First-principles data

crystal, space group, theory, magnetic moment per atom [μB/atom]
hexagonal PtCaSi, No. 194, PBE, 0.00
orthorhombic Ti2N2ICl, No. 25, r²SCAN, 0.00
trigonal Sr5Ba2I12, No. 164, r²SCAN, 0.00
orthorhombic U3RaCs4O12, No. 42, r2SCAN+rVV10, 0.00